Relaxed structures from a DFT study of an extra H atom in amorphous Cu60Zr40

They can include metastable forms, forms that only their symmetry keeps from distorting, and reference structures, such as a clean host or a free molecule. Many lattices were held, and may come from another functional. Learned potentials proposed many of the starting structures, and made any amorphous part.

A cell of the glass with one added H atom (60 Cu, 1 H and 40 Zr atoms), relaxed in r2SCAN:
101
Lattice="11.705 0.1356 -0.2358 0.1378 11.7477 0.1667 -0.237 0.1655 11.7775" pbc="T T T"
Cu 4.603 11.631 0.077
Cu 6.42 1.772 0.15
Cu 1.881 2.281 0.493
Cu 0.704 4.436 0.848
Cu 9.399 11.439 0.817
Cu 11.561 0.893 0.856
Cu 9.201 2.149 0.867
Zr 9.864 5.282 0.909
Zr 4.413 6.644 0.899
Zr 11.559 9.906 0.858
Cu 5.134 3.921 1.028
Cu 7.003 5.998 1.022
Zr 1.234 7.012 1.207
Zr 8.048 8.904 1.191
Cu 2.3 11.5 1.405
Cu 10.309 7.683 1.898
Zr 4.127 1.427 2.064
Cu 11.225 3.148 2.123
Zr 7.145 0.21 2.207
Zr 7.573 3.661 2.304
Zr 4.94 10.001 2.267
Cu 2.208 9.305 2.55
Zr 2.673 4.318 2.695
Cu 6.081 7.669 2.678
Cu 1.444 1.584 2.869
Cu 5.503 5.39 3.202
Cu 9.598 9.996 3.174
Zr 10.043 0.92 3.307
Cu 0.095 5.563 3.309
Zr 8.453 6.534 3.465
Cu 0.664 10.945 3.475
Cu 5.402 2.97 3.623
Zr 3.193 7.199 3.746
Cu 7.135 9.546 3.894
Cu 3.059 11.246 3.951
Zr 0.07 8.276 4.097
Cu 7.56 1.92 4.252
Zr 9.918 3.937 4.426
Cu 0.828 3.398 4.513
Cu 3.326 2.123 4.642
Zr 5.376 0.148 4.751
Cu 7.079 4.381 5.039
Cu 4.613 9.328 4.982
Cu 8.443 11.409 5.221
Cu 10.449 6.327 5.314
Cu 10.985 10.683 5.304
Zr 1.193 0.873 5.442
Zr 6.107 7.232 5.392
Zr 4.263 4.605 5.548
Zr 9.068 8.605 5.763
Zr 1.292 5.975 5.925
Cu 10.492 1.214 6.04
Cu 5.723 2.442 5.979
Zr 2.161 9.417 6.03
Cu 6.763 9.942 6.366
Cu 2.1 3.331 6.528
Cu 3.671 7.174 6.53
Zr 8.336 2.334 6.721
Cu 11.5 8.898 6.94
Zr 8.492 5.567 7.09
Cu 6.538 0.466 7.333
Zr 11.26 3.849 7.334
Cu 4.528 10.38 7.256
Zr 3.737 1.241 7.585
Cu 11.035 6.663 7.657
Cu 7.183 7.921 7.701
Cu 5.655 6.032 7.82
Zr 9.505 10.877 7.845
Cu 0.424 11.169 7.833
Cu 1.146 1.617 8.002
Cu 1.775 7.522 8.217
Zr 6.008 3.468 8.422
Cu 10.529 1.487 8.509
Zr 3.108 5.02 8.511
H 4.009 3.072 8.634
Cu 9.407 8.192 8.71
Cu 2.323 10.008 8.651
Cu 8.908 3.521 8.923
Zr 4.396 8.135 8.932
Zr 6.784 10.081 9.112
Cu 5.667 0.946 9.645
Cu 9.512 5.705 9.688
Cu 4.223 10.875 9.697
Cu 1.393 3.176 9.783
Zr 0.108 8.944 9.927
Zr 8.233 1.073 10.036
Zr 0.372 5.71 10.144
Zr 1.455 0.343 10.313
Zr 7.3 7.172 10.273
Cu 4.955 5.453 10.446
Cu 2.615 6.985 10.532
Cu 10.764 11.597 10.489
Zr 3.92 2.624 10.638
Cu 8.98 9.956 10.63
Zr 10.786 2.996 10.785
Zr 7.329 4.123 11.004
Cu 9.978 7.751 11.203
Cu 5.42 9.09 11.41
Cu 2.628 4.752 11.55
Zr 2.668 9.453 11.611
Cu 6.7 11.181 11.659

A cell of the glass after its guest was taken out (60 Cu and 40 Zr atoms), relaxed in r2SCAN:
100
Lattice="11.705 0.1356 -0.2358 0.1378 11.7477 0.1667 -0.237 0.1655 11.7775" pbc="T T T"
Cu 6.419 1.777 0.135
Cu 4.602 11.63 0.076
Cu 1.87 2.284 0.484
Cu 0.709 4.436 0.848
Cu 9.395 11.441 0.81
Cu 11.559 0.904 0.858
Cu 9.205 2.155 0.857
Zr 9.869 5.284 0.907
Zr 4.415 6.638 0.897
Zr 11.562 9.912 0.866
Cu 5.146 3.934 1.01
Cu 7.009 5.997 1.016
Zr 1.239 7.017 1.223
Zr 8.052 8.913 1.193
Cu 2.295 11.509 1.415
Cu 10.309 7.684 1.899
Zr 4.125 1.453 2.033
Cu 11.233 3.154 2.134
Zr 7.134 0.214 2.195
Zr 7.573 3.664 2.29
Zr 4.931 10.007 2.272
Cu 2.21 9.317 2.575
Zr 2.692 4.326 2.687
Cu 6.087 7.677 2.663
Cu 1.447 1.605 2.87
Cu 5.509 5.4 3.2
Cu 9.597 9.989 3.176
Zr 10.03 0.912 3.295
Cu 0.103 5.564 3.318
Zr 8.455 6.53 3.467
Cu 0.667 10.958 3.486
Cu 5.396 2.981 3.611
Zr 3.192 7.196 3.757
Cu 7.133 9.551 3.894
Cu 3.054 11.283 3.968
Zr 0.068 8.267 4.103
Cu 7.555 1.919 4.237
Zr 9.926 3.923 4.424
Cu 0.875 3.45 4.539
Cu 3.325 2.124 4.639
Zr 5.385 0.143 4.74
Cu 7.078 4.373 5.034
Cu 4.603 9.333 4.978
Cu 8.445 11.406 5.216
Cu 10.456 6.311 5.312
Cu 10.988 10.671 5.301
Zr 1.152 0.924 5.442
Zr 6.111 7.238 5.388
Zr 4.264 4.613 5.559
Zr 9.07 8.594 5.76
Zr 1.302 5.981 5.948
Cu 10.448 1.182 6.033
Cu 5.701 2.432 5.964
Zr 2.149 9.45 6.032
Cu 6.77 9.941 6.366
Cu 3.683 7.206 6.54
Cu 2.151 3.316 6.587
Zr 8.314 2.334 6.713
Cu 11.5 8.887 6.944
Zr 8.49 5.56 7.085
Cu 6.525 0.457 7.332
Zr 11.269 3.835 7.324
Cu 4.536 10.338 7.265
Zr 3.736 1.201 7.585
Cu 11.037 6.645 7.653
Cu 7.189 7.922 7.704
Cu 5.666 6.033 7.829
Zr 9.496 10.863 7.839
Cu 0.424 11.164 7.825
Cu 1.159 1.604 8.023
Cu 1.78 7.527 8.226
Zr 5.941 3.451 8.389
Cu 10.522 1.475 8.496
Zr 3.106 5.034 8.527
Cu 9.418 8.181 8.707
Cu 2.328 9.998 8.659
Cu 8.902 3.514 8.906
Zr 4.408 8.121 8.97
Zr 6.786 10.07 9.118
Cu 5.661 0.948 9.633
Cu 9.505 5.696 9.683
Cu 4.228 10.861 9.706
Cu 1.401 3.18 9.771
Zr 0.109 8.951 9.931
Zr 8.229 1.074 10.028
Zr 0.358 5.71 10.15
Zr 1.451 0.326 10.317
Zr 7.329 7.175 10.29
Cu 4.958 5.441 10.444
Cu 2.594 6.998 10.548
Cu 10.756 11.601 10.495
Zr 3.916 2.62 10.605
Cu 8.986 9.949 10.627
Zr 10.781 3 10.768
Zr 7.33 4.115 10.976
Cu 9.99 7.746 11.204
Cu 5.426 9.08 11.435
Cu 2.631 4.752 11.545
Zr 2.663 9.458 11.629
Cu 6.697 11.183 11.653

A cell of the glass with one added H atom (60 Cu, 1 H and 40 Zr atoms), relaxed in r2SCAN:
101
Lattice="11.5035 -0.2309 0.0533 -0.2274 11.8602 0.1563 0.0516 0.1546 11.8667" pbc="T T T"
Zr 0.747 5.136 0.291
Cu 3.442 5.949 0.286
Cu 3.189 11.673 0.612
Cu 7.771 4.927 0.778
Zr 5.866 0.808 0.94
Zr 3.701 8.694 1.042
Cu 1.402 0.785 1.128
Cu 8.32 0.187 1.45
Zr 0.764 9.879 1.583
Cu 9.966 4.133 1.732
Zr 10.044 6.736 1.774
Cu 5.831 10.033 1.771
Cu 1.569 7.171 1.868
Zr 5.411 4.151 1.988
Cu 10.094 1.808 2.067
Cu 2.606 4.707 2.208
Cu 7.766 2.666 2.254
Zr 6.826 7.476 2.311
Cu 3.57 1.655 2.427
Cu 4.287 6.504 2.463
Zr 9.112 9.575 2.467
Cu 11.157 -0.1 2.739
Zr 1.048 2.679 2.94
Cu 3.94 10.951 2.91
Cu 7.955 5.108 3.195
Cu 0.269 5.327 3.158
Cu 2.258 9.107 3.568
Cu 1.828 11.804 3.602
Cu 0.044 7.93 3.692
Cu 4.615 8.562 3.773
Cu 6.527 10.549 3.877
Zr 8.737 0.686 4.098
Cu 3.665 3.603 4.17
Zr 5.467 1.117 4.285
Zr 2.391 6.445 4.324
Cu 6.851 3.305 4.421
Zr 9.874 3.612 4.516
H 6.895 7.437 4.454
Zr 8.985 7.253 4.791
Zr 11.322 10.081 4.754
Zr 5.704 5.787 4.854
Cu 11.462 1.025 5.208
Cu 8.634 9.938 5.191
Cu 11.317 6.051 5.514
Zr 3.486 10.42 5.631
Zr 2.725 1.369 5.83
Cu 8.042 4.929 5.786
Cu 1.474 8.502 5.888
Zr 1.151 3.762 5.963
Zr 6.283 8.803 5.956
Cu 3.793 7.769 6.144
Cu 6.89 11.496 6.119
Cu 5.013 2.964 6.19
Cu 3.642 4.949 6.319
Zr 7.714 2.243 6.825
Cu 0.922 10.905 6.93
Cu 10.355 2.402 7.071
Zr 9.63 11.521 7.254
Cu 6.257 4.595 7.364
Cu 7.468 6.709 7.411
Zr 10.85 8.296 7.437
Zr 1.531 6.129 7.516
Cu 8.423 8.988 7.481
Zr 5.176 0.557 7.601
Cu 0.848 1.332 7.745
Zr 9.863 5.208 7.687
Cu 4.591 9.482 8.05
Zr 4.713 6.517 8.2
Cu 6.886 10.667 8.386
Zr 3.38 3.299 8.516
Cu 2.67 11.448 8.496
Zr 2.131 8.822 8.741
Cu 6.11 2.919 9.059
Cu 8.925 3.076 9.073
Cu 0.059 10.942 9.24
Zr 0.292 3.672 9.287
Cu 9.161 7.294 9.343
Cu 10.38 1.067 9.453
Cu 0.088 6.663 9.633
Zr 6.727 8.328 9.557
Cu 9.118 10.218 9.57
Zr 7.475 0.728 9.94
Zr 7.393 5.215 9.939
Cu 2.463 5.726 9.965
Zr 1.838 1.032 10.265
Cu 4.641 1.45 10.346
Cu 4.769 4.891 10.404
Cu 4.087 7.867 10.402
Zr 4.696 10.677 10.542
Zr 10.752 8.64 11.018
Cu 1.829 10.302 11.012
Cu 9.854 5.373 11.052
Cu 1.716 7.796 11.316
Cu 6.239 3.244 11.526
Zr 8.998 2.713 11.675
Cu 8.26 7.341 11.701
Cu 5.844 6.682 11.838
Zr 7.621 9.997 11.799
Cu 0.2 2.656 11.884
Zr 3.226 3.152 11.892
Zr 10.306 11.66 11.936

A cell of the glass after its guest was taken out (60 Cu and 40 Zr atoms), relaxed in r2SCAN:
100
Lattice="11.5035 -0.2309 0.0533 -0.2274 11.8602 0.1563 0.0516 0.1546 11.8667" pbc="T T T"
Zr 0.757 5.139 0.294
Cu 3.441 5.954 0.288
Cu 3.19 11.67 0.614
Cu 7.781 4.926 0.778
Zr 5.862 0.809 0.938
Zr 3.706 8.703 1.046
Cu 1.406 0.789 1.132
Cu 8.314 0.189 1.436
Zr 0.764 9.885 1.589
Cu 9.974 4.128 1.723
Zr 10.044 6.736 1.773
Cu 5.847 10.043 1.771
Cu 1.566 7.179 1.863
Zr 5.411 4.16 1.971
Cu 10.087 1.804 2.072
Cu 7.759 2.667 2.248
Cu 2.611 4.708 2.216
Zr 6.824 7.479 2.346
Cu 3.566 1.653 2.427
Cu 4.276 6.509 2.461
Zr 9.105 9.576 2.464
Cu 11.164 -0.096 2.745
Zr 1.045 2.686 2.939
Cu 3.945 10.94 2.912
Cu 7.945 5.117 3.191
Cu 0.266 5.328 3.16
Cu 2.273 9.105 3.567
Cu 1.835 11.803 3.613
Cu 0.047 7.936 3.686
Cu 4.641 8.534 3.796
Cu 6.498 10.518 3.901
Zr 8.715 0.673 4.088
Cu 3.682 3.593 4.171
Zr 5.452 1.127 4.28
Zr 2.376 6.453 4.325
Cu 6.825 3.32 4.416
Zr 9.864 3.602 4.502
Zr 5.683 5.822 4.842
Zr 8.979 7.254 4.781
Zr 11.318 10.082 4.758
Cu 11.456 1.026 5.199
Cu 8.631 9.936 5.191
Cu 11.315 6.072 5.519
Zr 3.501 10.406 5.634
Zr 2.718 1.367 5.829
Cu 8.028 4.952 5.765
Cu 1.473 8.506 5.889
Zr 6.299 8.743 5.942
Zr 1.141 3.777 5.96
Cu 6.874 11.48 6.117
Cu 5.013 2.961 6.216
Cu 3.789 7.757 6.159
Cu 3.642 4.94 6.31
Zr 7.715 2.23 6.813
Cu 0.93 10.908 6.929
Cu 10.35 2.404 7.058
Zr 9.624 11.518 7.25
Cu 6.28 4.597 7.355
Cu 7.473 6.709 7.42
Zr 1.546 6.128 7.521
Zr 10.861 8.299 7.45
Cu 8.431 8.979 7.477
Zr 5.176 0.556 7.602
Cu 0.844 1.339 7.742
Zr 9.86 5.219 7.678
Cu 4.608 9.483 8.04
Zr 4.721 6.5 8.211
Cu 6.899 10.669 8.381
Zr 3.364 3.305 8.524
Cu 2.671 11.451 8.502
Zr 2.152 8.823 8.739
Cu 6.096 2.931 9.046
Cu 8.919 3.087 9.062
Cu 0.06 10.944 9.237
Zr 0.276 3.676 9.285
Cu 10.368 1.064 9.448
Cu 9.165 7.291 9.35
Cu 0.094 6.667 9.633
Zr 6.734 8.329 9.554
Cu 9.125 10.209 9.568
Zr 7.462 0.736 9.931
Zr 7.391 5.213 9.951
Cu 2.468 5.723 9.968
Zr 1.828 1.033 10.269
Cu 4.636 1.448 10.337
Cu 4.771 4.89 10.423
Cu 4.101 7.868 10.406
Zr 4.696 10.674 10.541
Cu 9.859 5.37 11.047
Zr 10.755 8.642 11.027
Cu 1.829 10.303 11.012
Cu 1.726 7.8 11.311
Cu 6.25 3.232 11.518
Zr 9.001 2.706 11.67
Cu 8.259 7.346 11.71
Cu 5.846 6.696 11.85
Zr 7.622 9.998 11.787
Cu 0.197 2.662 11.898
Zr 3.234 3.14 11.898
Zr 10.306 11.656 11.942

A cell of the glass with one added H atom (60 Cu, 1 H and 40 Zr atoms), relaxed in r2SCAN:
101
Lattice="11.7739 -0.2911 -0.0632 -0.2911 11.465 0.0243 -0.0635 0.0246 11.9266" pbc="T T T"
Cu 6.838 0.436 0.203
Cu 4.652 10.38 0.245
Zr 2.505 1.163 0.302
Cu 5.248 2.309 0.579
Zr 3.616 4.453 0.626
Cu 6.295 4.391 1.295
Cu 9.934 9.65 1.336
Cu 0.168 0.254 1.518
Zr 9.145 4.797 1.485
Zr 2.272 9.797 1.478
Cu 6.973 7.062 1.641
Zr 11.117 2.429 1.718
Zr 0.788 5.502 1.806
Zr 7.616 2.15 2.242
Cu 0.04 8.146 2.187
Cu 2.048 2.894 2.344
Cu 2.66 7.253 2.264
Zr 5.029 8.851 2.435
Zr 4.795 0.608 2.48
Cu 4.881 6.085 2.484
Zr 7.432 10.393 2.539
Cu 9.814 0.519 2.948
Cu 4.774 3.348 2.955
Zr 9.096 7.621 3.018
Cu 2.032 0.361 3.223
Cu 2.938 4.962 3.476
Cu 10.674 5.552 3.631
Zr 6.942 4.895 3.791
Zr 11.186 9.998 3.752
Cu 1.787 9.025 4.003
Cu 0.176 1.639 4.155
Cu 0.636 4.072 4.224
Cu 6.683 7.618 4.165
Cu 1.159 6.691 4.292
H 4.363 1.062 4.412
Zr 9.486 3.179 4.468
Cu 8.037 0.307 4.752
Zr 3.874 7.278 4.826
Cu 5.938 9.93 4.842
Zr 2.871 2.46 4.888
Zr 6.083 1.931 5.112
Cu 10.898 7.697 5.139
Zr 3.473 10.664 5.196
Cu 4.807 4.665 5.282
Cu 8.869 6.021 5.277
Cu 10.26 0.112 5.499
Zr 8.445 9.22 5.727
Cu 2.461 5.138 5.909
Zr 1.278 0.042 6.295
Cu 7.09 4.051 6.421
Zr -0.103 5.611 6.478
Cu 8.493 1.878 6.645
Zr 11.343 2.218 6.672
Zr 1.546 8.326 6.677
Zr 6.735 6.719 6.785
Cu 10.821 9.509 6.936
Cu 3.856 1.286 7.141
Cu 4.769 8.79 7.081
Cu 4.119 6.393 7.326
Cu 9.67 7.276 7.255
Cu 2.022 3.137 7.443
Zr 5.835 11.311 7.405
Zr 9.291 4.524 7.74
Cu 8.669 11.228 7.664
Zr 4.623 3.755 7.794
Cu 3.153 10.484 8.03
Cu 7.133 9.101 8.225
Cu 2.039 5.514 8.288
Cu 11.302 -0.011 8.614
Cu 6.784 5.012 8.841
Cu 0.829 9.832 8.765
Zr 7.35 2.377 8.96
Zr 1.977 1.027 9.122
Cu 9.864 1.787 9.091
Cu 5.678 7.434 9.235
Zr 2.906 7.959 9.232
Zr 11.441 6.881 9.257
Cu 8.255 7.039 9.279
Zr 0.129 3.89 9.38
Zr 9.498 9.362 9.447
Cu 5.039 9.758 9.646
Cu 7.26 11.2 9.765
Cu 4.17 5.602 9.868
Cu 2.906 3.402 10.011
Zr 4.901 0.987 10.151
Cu 8.996 4.954 10.371
Cu 5.414 3.649 10.506
Cu 2.741 10.313 10.594
Cu 1.85 5.678 10.736
Cu -0.058 1.467 11.006
Cu 9.946 2.949 11.269
Zr 6.686 5.999 11.26
Zr 0.098 10.138 11.298
Cu 11.2 5.109 11.444
Zr 7.009 9.127 11.51
Cu 7.537 3.051 11.615
Zr 9.352 0.328 11.775
Cu 1.113 3.514 11.847
Zr 9.743 7.37 11.886
Cu 1.105 7.629 11.892
Zr 4.038 7.663 11.879

A cell of the glass after its guest was taken out (60 Cu and 40 Zr atoms), relaxed in r2SCAN:
100
Lattice="11.7739 -0.2911 -0.0632 -0.2911 11.465 0.0243 -0.0635 0.0246 11.9266" pbc="T T T"
Cu 6.84 0.436 0.206
Zr 2.51 1.165 0.304
Cu 4.654 10.39 0.258
Cu 5.239 2.292 0.595
Zr 3.615 4.448 0.626
Cu 6.29 4.38 1.298
Cu 9.941 9.653 1.346
Cu 0.177 0.262 1.525
Zr 9.145 4.8 1.487
Zr 2.275 9.801 1.492
Cu 6.974 7.067 1.639
Zr 11.111 2.433 1.716
Zr 0.786 5.501 1.807
Zr 7.624 2.147 2.24
Cu 0.043 8.146 2.189
Cu 2.042 2.898 2.344
Cu 2.663 7.248 2.264
Zr 5.027 8.85 2.444
Zr 4.801 0.593 2.525
Cu 4.88 6.085 2.473
Zr 7.436 10.384 2.539
Cu 9.817 0.514 2.948
Cu 4.771 3.318 2.965
Zr 9.099 7.617 3.017
Cu 2.057 0.376 3.234
Cu 2.945 4.959 3.474
Cu 10.677 5.549 3.638
Zr 6.936 4.902 3.787
Zr 11.198 10.001 3.758
Cu 1.792 9.015 3.999
Cu 0.181 1.637 4.151
Cu 0.641 4.069 4.23
Cu 6.689 7.617 4.164
Cu 1.165 6.686 4.295
Zr 9.483 3.177 4.467
Cu 8.017 0.311 4.745
Zr 3.886 7.272 4.825
Cu 5.936 9.924 4.844
Zr 2.888 2.454 4.879
Zr 6.039 1.932 5.088
Cu 10.9 7.697 5.14
Zr 3.476 10.686 5.167
Cu 4.806 4.658 5.285
Cu 8.869 6.019 5.277
Cu 10.251 0.115 5.491
Zr 8.447 9.22 5.726
Cu 2.464 5.14 5.91
Zr 1.279 0.041 6.297
Cu 7.087 4.04 6.411
Zr -0.1 5.614 6.483
Cu 8.47 1.877 6.632
Zr 11.336 2.216 6.671
Zr 1.555 8.343 6.668
Zr 6.737 6.714 6.784
Cu 10.822 9.51 6.934
Cu 3.853 1.284 7.115
Cu 4.771 8.791 7.08
Cu 4.124 6.392 7.328
Cu 9.671 7.276 7.257
Cu 2.02 3.137 7.444
Zr 5.817 11.316 7.387
Zr 9.288 4.522 7.737
Cu 8.662 11.234 7.659
Zr 4.623 3.75 7.796
Cu 3.152 10.488 8.027
Cu 7.131 9.107 8.222
Cu 2.042 5.513 8.29
Cu 11.303 -0.008 8.611
Cu 6.785 5.009 8.842
Cu 0.828 9.833 8.766
Zr 7.352 2.374 8.964
Zr 1.981 1.029 9.124
Cu 9.863 1.786 9.091
Cu 5.677 7.432 9.235
Zr 2.907 7.96 9.228
Zr 11.444 6.885 9.257
Cu 8.253 7.043 9.282
Zr 0.127 3.893 9.377
Zr 9.499 9.369 9.445
Cu 5.038 9.762 9.644
Cu 7.256 11.201 9.758
Cu 4.17 5.602 9.871
Cu 2.904 3.404 10.014
Zr 4.904 0.988 10.148
Cu 8.994 4.955 10.371
Cu 5.41 3.644 10.513
Cu 2.745 10.314 10.599
Cu 1.85 5.682 10.739
Cu -0.057 1.469 11.008
Cu 9.943 2.949 11.267
Zr 6.682 5.994 11.262
Zr 0.105 10.147 11.304
Cu 11.198 5.111 11.444
Zr 7.008 9.127 11.503
Cu 7.534 3.052 11.617
Zr 9.353 0.322 11.776
Cu 1.111 3.514 11.847
Zr 9.746 7.377 11.886
Cu 1.107 7.635 11.895
Zr 4.035 7.67 11.878

A cell of the glass after its guest was taken out (60 Cu and 40 Zr atoms), relaxed in r2SCAN:
100
Lattice="11.7739 -0.2911 -0.0632 -0.2911 11.465 0.0243 -0.0635 0.0246 11.9266" pbc="T T T"
Cu 6.864 0.439 0.189
Zr 2.535 1.188 0.321
Cu 4.675 10.412 0.26
Cu 5.23 2.268 0.6
Zr 3.616 4.466 0.617
Cu 6.3 4.338 1.294
Cu 9.974 9.655 1.389
Cu 0.207 0.262 1.541
Zr 9.148 4.802 1.489
Zr 2.3 9.82 1.489
Cu 7.012 7.122 1.632
Zr 11.1 2.425 1.729
Zr 0.764 5.507 1.814
Zr 7.661 2.132 2.233
Cu 2.665 7.237 2.241
Cu 0.072 8.18 2.154
Cu 2.023 2.916 2.346
Cu 4.902 6.09 2.427
Zr 5.015 8.839 2.437
Zr 7.459 10.344 2.514
Zr 4.849 0.572 2.556
Cu 9.835 0.469 2.932
Cu 4.767 3.311 2.952
Zr 9.142 7.598 3.032
Cu 2.071 0.392 3.236
Cu 2.955 4.969 3.461
Cu 10.674 5.516 3.677
Zr 6.936 4.911 3.772
Zr 11.244 9.979 3.796
Cu 1.834 8.985 3.971
Cu 6.706 7.621 4.145
Cu 0.189 1.636 4.157
Cu 0.647 4.067 4.251
Cu 1.153 6.686 4.301
Zr 9.477 3.164 4.479
Cu 7.971 0.313 4.698
Zr 3.9 7.263 4.812
Cu 5.92 9.908 4.832
Zr 2.892 2.465 4.874
Zr 6.035 1.97 5.104
Cu 10.88 7.673 5.186
Zr 3.456 10.687 5.167
Cu 4.808 4.659 5.277
Cu 8.858 6.003 5.298
Cu 10.214 0.122 5.438
Zr 8.441 9.224 5.715
Cu 2.47 5.152 5.902
Zr 1.28 0.063 6.333
Cu 7.086 4.064 6.409
Zr -0.088 5.593 6.513
Cu 8.429 1.858 6.616
Zr 11.278 2.182 6.698
Zr 1.547 8.369 6.652
Zr 6.727 6.724 6.782
Cu 10.813 9.534 6.934
Cu 3.869 1.293 7.121
Cu 4.768 8.794 7.07
Cu 4.113 6.404 7.324
Cu 9.641 7.285 7.275
Cu 1.987 3.13 7.421
Zr 5.827 11.306 7.371
Cu 8.695 11.236 7.647
Zr 4.592 3.771 7.791
Zr 9.278 4.523 7.757
Cu 3.155 10.495 8.029
Cu 7.135 9.108 8.215
Cu 2.048 5.493 8.294
Cu 11.303 0.004 8.676
Cu 6.764 5.018 8.849
Cu 0.823 9.838 8.772
Zr 7.318 2.384 8.933
Zr 1.989 1.032 9.131
Cu 9.822 1.778 9.123
Zr 11.441 6.88 9.249
Cu 5.672 7.439 9.238
Zr 2.896 7.97 9.211
Cu 8.238 7.042 9.306
Zr 0.113 3.874 9.38
Zr 9.502 9.363 9.439
Cu 5.04 9.769 9.632
Cu 7.275 11.217 9.738
Cu 4.165 5.606 9.872
Cu 2.893 3.41 10.014
Zr 4.908 0.987 10.14
Cu 8.966 4.944 10.388
Cu 5.394 3.636 10.518
Cu 2.755 10.319 10.604
Cu 1.839 5.683 10.729
Cu -0.041 1.472 11.031
Cu 9.945 2.946 11.287
Zr 6.649 5.987 11.285
Zr 0.114 10.14 11.322
Cu 11.188 5.118 11.437
Zr 7.006 9.126 11.473
Cu 7.533 3.025 11.599
Zr 9.374 0.302 11.772
Zr 4.022 7.695 11.847
Cu 1.105 3.526 11.856
Zr 9.738 7.393 11.883
Cu 1.117 7.633 11.885
